Simulation summary

Diffusion of the Sn_B-v_B complex in cubic BN (path: the lowest for long-range travel, charge -2) was studied in r2SCAN (remark: not checked against measurements), where its lowest principal value of the elastic dipole difference, saddle point minus orientation-averaged ground state (positive = expansive) equals -9.1 eV, its intermediate principal value of the saddle-point elastic dipole tensor relative to the orientation-averaged ground state (positive = expansive) equals -0.8 eV and its max. principal value of the migration dipole tensor, transition state minus orientational average of the ground state (> 0 for expansion) equals 19.7 eV. Within ωB97X-D3(BJ), the gas-phase formation of TiH3Cl and SiH3Cl from TiH2Cl2 and SiH4 via ligand exchange is found to have a Ti–H internuclear separation for the new bond in the first-listed product of 1.68 angstrom, a Mayer bond order of the new Ti-H bond in the first product of 0.97, a charge on Ti in the first product from Hirshfeld population analysis of 0.52 e, a length of the newly formed Si–Cl bond in the second product of 2.05 angstrom, a Mayer's bond order for the new silicon-chlorine bond in the second-listed product of 1.13 and a Si Hirshfeld charge (product 2) of 0.34 e. Within RPBE ΔSCF on r2SCAN+rVV10 geometries, a surface Mo atom (bonded to 10 Mo, and to 2 C and O of the adsorbate; 0.2 Å above the adsorbate-free surface's top heavy atom) beside the adsorbed product of the step CCTBA → CO* + C11H10Co2O5* (CCTBA dissociates at its Co-C bond) on bare Mo(110) (coverage 0.89 per nm²) (remark: its lab check passed, but had no case like this; the product may have lower forms) is found to have an EB(Mo 3d5/2) (EF = 0, calibrated to one experimental line) of 227.90 eV and a Mo 3d5/2 CLS relative to the substrate component of 0.00 eV. Within r2SCAN+rVV10, a single Sb adatom on F-terminated Si(111) (one F per surface Si atom) (remark: the adatom is metastable, as it's lower once it enters or rearranges the surface; an idealized termination) is found to have a d(ad–F), shortest, most stable site of 3.62 angstrom, an adatom height at the lowest-energy site, relative to the outermost atom of the clean surface of 2.82 angstrom, a Bader charge in the most favourable adsorption site of 0.06 e and a magnitude of the adatom's Hirshfeld magnetic moment (spin only) at the lowest-energy site of 2.88 Bohr magnetons. Within HSE06, Ni substituting for Si in zinc-blende SiGe in No. 216 (an ordered alloy, charge +1, spin 1/2, about C3v symmetry, nucleus: Si with 4 Ge at 2.39 to 2.41 Å, 3.94 Å from the atom with the most spin, mean of 3 alike) (remark: sensitive to the k-mesh; the isotropic part lacks core polarization) is found to have a ²⁹Si isotropic hyperfine coupling constant of -18.5 MHz and a ²⁹Si anisotropic HFCC A_aniso (A∥ = A_iso + 2A_aniso) of -4.70 MHz. Within r2SCAN, an In atom (bonded to 6 O; 3.42 Å from the defect) at interstitial H (charge -1; as H on metal; nearest metals Zn at 1.6 Å, Zn at 2.4 Å, In at 2.7 Å, In at 3.3 Å and In at 3.4 Å) in a-In-Zn-O (cation ratio In:Zn = 2:1) (remark: such values missed their lab check, which had only other elements; a learned potential made the glass; usually not the lowest form at this charge) is found to have a ¹¹⁵In C_Q of -192 MHz and an asymmetry parameter of the nuclear quadrupole interaction of 0.85. gaseous SiF3Cl (name: chlorotrifluorosilane) was studied in binary-encounter-Bethe (BEB) theory on G0W0 levels//ωB97X-D3(BJ) (remark: not checked against measurements), where its total electron ionization cross section at 15 eV equals 0.215 Å², its total electron ionization cross section at 20 eV equals 1.44 Å², its total electron ionization cross section at 30 eV equals 4.17 Å², its total electron ionization cross section at 50 eV equals 6.98 Å², its total electron ionization cross section at 70 eV equals 8.02 Å² and its total electron ionization cross section at 100 eV equals 8.34 Å². Within r2SCAN on r2SCAN+rVV10 geometries, an N atom (bonded to 2 H and N, and to Ga of the surface) of intact adsorbed N2H4 on pristine GaAs(110) (coverage 0.74 × 10¹⁴ cm⁻²) is found to have a ground-state q_Bader(N) of -0.89 e, a Bader charge on core-ionised N, counting the hole's positive charge of -0.99 e and a ΔN_Bader of the adsorbate (core-hole state minus ground state, overestimates charge transfer) of 0.32. Within RPBE//rev-vdW-DF2, the reaction Rh(cod)(Cp)* + O* → Rh(cod)* + cyclo[CH(O)CHCHCHCH]* on Rh(100) (cod: 1,5-cyclooctadiene) (remark: this method puts whole depositions too far uphill) is found to have a reaction energy at infinite separation of the adsorbed species of -1.13 eV. Within optB88-vdW on rev-vdW-DF2 geometries, an ordered monolayer of the alkyne C20H38 (R-C≡CH → RCC* + ½ H2, R = octadecyl) on clean tantalum (110) surface (3.72 molecules/nm², 2 per cell) (remark: this kind of calculation missed its lab check; such changes were mostly too negative; noisy by about 0.05 eV) is found to have a ΔΦ of -0.96 eV. Within PBEsol on rescaled r2SCAN geometries, a suspended (111)-oriented film, 0.71 nm in thickness, of Au in No. 225 (3-atomic-layer slab, ordered N adsorption on the top side at a coverage of 6.8 × 10¹⁴ atoms/cm²) (remark: this method missed its lab check on elements' work functions) is found to have a work function Φ averaged over both faces of 5.65 eV. the gas-phase ligand exchange In(C2H5)2Cl + Zn(C2H5)2 → In(C2H5)3 + Zn(C2H5)Cl was studied in collision-limit rate theory on CCSD(T)//ωB97X-D3(BJ) (remark: not checked against measurements; no saddle was found, and the real rate may be far lower), where its upper bound on log10 k_HPL at 100 °C (k in cm³/molecule/s) equals -11.2, its upper bound on log10 k_HPL at 200 °C (k in cm³/molecule/s) equals -11.0, its upper bound on log10 k_HPL at 300 °C (k in cm³/molecule/s) equals -10.9 and its upper bound on log10 k_HPL at 400 °C (k in cm³/molecule/s) equals -10.8.